First-principles data

Formula	Space group	Method	Result
Mg₂Ir₃Zn₆	#12	DFT (r2SCAN)	imaginary part of the interband dielectric function at 3 eV 14; imaginary part of the interband dielectric function at 5 eV 9.5
Zr₄NSe₅	#12	DFT (r2SCAN)	imaginary part of the interband dielectric function at 3 eV 7.4; imaginary part of the interband dielectric function at 5 eV 8.9
Hf₆RuRh₅	#65	DFT (r2SCAN)	imaginary part of the interband dielectric function at 0.5 eV 56; imaginary part of the interband dielectric function at 0.75 eV 23; imaginary part of the interband dielectric function at 1 eV 12; imaginary part of the interband dielectric function at 1.25 eV 11; imaginary part of the interband dielectric function at 1.5 eV 12; imaginary part of the interband dielectric function at 2 eV 8.2
CaLaMg₂Sn₂	#164	DFT (r2SCAN)	imaginary part of the interband dielectric function at 0.5 eV 10; imaginary part of the interband dielectric function at 0.75 eV 22; imaginary part of the interband dielectric function at 1 eV 18; imaginary part of the interband dielectric function at 1.25 eV 19; imaginary part of the interband dielectric function at 1.5 eV 20; imaginary part of the interband dielectric function at 2 eV 19
MgV₄GaC₂	#187	DFT (r2SCAN)	imaginary part of the interband dielectric function at 0.5 eV 68; imaginary part of the interband dielectric function at 0.75 eV 48; imaginary part of the interband dielectric function at 1 eV 38; imaginary part of the interband dielectric function at 1.25 eV 23; imaginary part of the interband dielectric function at 1.5 eV 17; imaginary part of the interband dielectric function at 2 eV 20
Ag₃Bi₄O₁₂	#204	DFT (r2SCAN)	imaginary part of the interband dielectric function at 0.5 eV 31; imaginary part of the interband dielectric function at 0.75 eV 10; imaginary part of the interband dielectric function at 1 eV 14; imaginary part of the interband dielectric function at 1.25 eV 16; imaginary part of the interband dielectric function at 1.5 eV 6.6; imaginary part of the interband dielectric function at 2 eV 5.4
Pd₂Au₂Sn	#74	DFT (r2SCAN)	imaginary part of the interband dielectric function at 0.5 eV 61; imaginary part of the interband dielectric function at 0.75 eV 36; imaginary part of the interband dielectric function at 1 eV 28; imaginary part of the interband dielectric function at 1.25 eV 18; imaginary part of the interband dielectric function at 1.5 eV 15; imaginary part of the interband dielectric function at 2 eV 13
La₅Se₅S	#12	r2SCAN+rVV10	imaginary part of the interband dielectric function at 3 eV 1.7; imaginary part of the interband dielectric function at 5 eV 7.2
Ag₄GaAl₂	#156	DFT (r2SCAN)	imaginary part of the interband dielectric function at 0.5 eV 123; imaginary part of the interband dielectric function at 0.75 eV 71; imaginary part of the interband dielectric function at 1 eV 53; imaginary part of the interband dielectric function at 1.25 eV 37; imaginary part of the interband dielectric function at 1.5 eV 27; imaginary part of the interband dielectric function at 2 eV 24
Zr₁₀In₃Bi₃	#189	DFT (r2SCAN)	imaginary part of the interband dielectric function at 0.5 eV 44; imaginary part of the interband dielectric function at 0.75 eV 32; imaginary part of the interband dielectric function at 1 eV 25; imaginary part of the interband dielectric function at 1.25 eV 27; imaginary part of the interband dielectric function at 1.5 eV 23; imaginary part of the interband dielectric function at 2 eV 21
BaRh2Sb	R-3m	r2SCAN+rVV10	imaginary part of the interband dielectric function at 0.5 eV 20; imaginary part of the interband dielectric function at 0.75 eV 20; imaginary part of the interband dielectric function at 1 eV 28; imaginary part of the interband dielectric function at 1.25 eV 17; imaginary part of the interband dielectric function at 1.5 eV 15; imaginary part of the interband dielectric function at 2 eV 12
SrPd4In6	P-6m2	DFT (r2SCAN)	imaginary part of the interband dielectric function at 3 eV 7.7; imaginary part of the interband dielectric function at 5 eV 5.1
Mg₁₄GaSb	#38	DFT (r2SCAN)	imaginary part of the interband dielectric function at 3 eV 4.4; imaginary part of the interband dielectric function at 5 eV 1.1
Ca₂Pd₂Si	#15	DFT (r2SCAN)	imaginary part of the interband dielectric function at 3 eV 6.4; imaginary part of the interband dielectric function at 5 eV 5.6
Pt12AlSn3	P4/mmm	DFT (r2SCAN)	imaginary part of the interband dielectric function at 3 eV 17; imaginary part of the interband dielectric function at 5 eV 8.0
AgZnGa₄	#13	DFT (r2SCAN)	imaginary part of the interband dielectric function at 0.5 eV 177; imaginary part of the interband dielectric function at 0.75 eV 104; imaginary part of the interband dielectric function at 1 eV 72; imaginary part of the interband dielectric function at 1.25 eV 51; imaginary part of the interband dielectric function at 1.5 eV 40; imaginary part of the interband dielectric function at 2 eV 30